Calculated properties

[r2SCAN+rVV10] BaIn in Cmcm, orthorhombic: volume = 41 Å³/atom
[Ziman's formula (on r2SCAN's electron-phonon coupling, with PBEsol's spin-orbit correction)] BiLa₃O in Pm3̄m, cubic: rise of the phonon-limited resistivity with temperature at 300 K = 0.347 % per K
[r2SCAN with the coupling to phonons] KAgCd in Imm2: Sommerfeld coefficient γ in r2SCAN = 3.18 mJ/(mol K²)
[r²SCAN] GeO₈Si₃ (011) surface in Immm, orthorhombic: surface energy = 1.3 J/m2